We ran r²SCAN+D3(BJ) on C4H12Br6O4Ta2 (space group No. 2) (at p = 0.5 GPa) and found that its longest distance from O to its first shell of neighbours is 1.450 Å and its change in volume is -3.954 %. We ran AM05 on PtCo4Ni3 (space group No. 25) and found that its density of states within about 0.2 eV of the Fermi level is 1.146 states/eV per atom, its spin polarisation near the Fermi level is -70.94 % and its largest spin moment on one atom is 1.719 μB. We ran MACE-MPA-0 (machine-learned potential) on Mn2FeCoC4 (space group No. 82) (-2.4% [001] uniaxial strain) and found that its volume is 9.2 Å³/atom. When BiSbTe3 (space group No. 160) is calculated with DFT (r2SCAN), the lattice constant a is 4.388 Å, the lattice constant c is 29.92 Å, the density is 7.123 g/cm³ and the mean distance to the nearest neighbour is 3.066 Å. We ran DFT (r2SCAN) on MnPdO4 (space group No. 14) and found that its volume is 9.8 Å³/atom. We ran SevenNet-l3i5 (machine-learned potential) on ScPdGa (space group No. 187) and found that its bulk modulus is 108 GPa. We ran hybrid DFT (HSE06) on K2CdTiO4 (space group No. 82) (strained +3.38% in shear between [001] and [110]) (remark: doubtful: it relaxed to a cell whose proportions differ from the given one's by over 8%) and found that its mean electron effective mass is 0.65 m_e. We ran r²SCANh on In2Al2P3Sb (space group Cm) and found that its volume is 24.7 Å³/atom. When HgPb4S3Se2 (space group No. 139) is calculated with LAK, the mean electron effective mass is 0.28 m_e. When Zn4S2SeTe (space group No. 156) (-2% [0001] uniaxial strain) is calculated with DFT (PBEsol), the calculated smallest direct gap is 0.385 eV. We ran r²SCAN+D3(BJ) on C6H6IN (space group P21/m) and found that its calculated smallest direct gap is 3.828 eV. When Ba3MoSe6 (space group No. 12) is calculated with PET-MAD-S 1.6 (machine-learned potential) (remark: doubtful: it relaxed to a cell whose proportions differ from the given one's by over 8%; without LO-TO splitting), the highest zone-center phonon frequency is 233 cm-1.